According to DFT-r2SCAN, the (100) surface of Sr2Cu2CoO2Se2 (I4/mmm) (5.8 Å film) has a D(E) averaged from about 0.2 eV below to about 0.2 eV above E_F of 0.183 states/eV per atom, a spin polarization near the Fermi level of -62.15 % and a largest atomic spin magnetic moment of 2.519 μB.